First-principles data

At the RPBE level, Ti diffusion along the Σ13 (31-40)[0001] symmetric tilt grain boundary in hcp Ru (remark: the same calculation in r2SCAN missed its lab check; may depend on the cell's width) shows a Ti interstitial(cy) migration barrier along [5-720] of 2.36 eV.